When ordered Cd0.2Zn0.8Se0.3S0.5Te0.2 [C2] is calculated with HSE06 (remark: doubtful: it includes the strain energy of another functional's geometry), the CdZn4Se4Te–CdZn4S4Te mixing energy (Imm2 endmembers as reference) is 6.376 meV atom⁻¹.